We ran LAK on r²SCAN geometries on an O atom (bonded to 1 In and 2 Ga; 2.48 Å from the defect) at interstitial H (charge -1; as a hydroxyl; nearest metals Ga at 2.5 Å, Ga at 2.6 Å, Zn at 2.6 Å, Ga at 2.8 Å and Zn at 2.9 Å) in non-crystalline InGaZnO4 formed by cooling at 270 kelvin per picosecond (remark: such values missed their lab check; a learned potential made the glass; it may ionize in a larger cell; metals trap two of the electrons, and in HSE06 such forms are almost never as stable as charge +1) and found that its ¹⁷O C_Q is 4.60 MHz.